Computed values

Task: estimate the r2SCAN + SOC result for lutetium palladium telluride (Lu7Pd2Te2) in Imm2 (r2SCAN-relaxed structure, a < c < b).
Answer: mean Fermi velocity 2.69 ×10⁵ m/s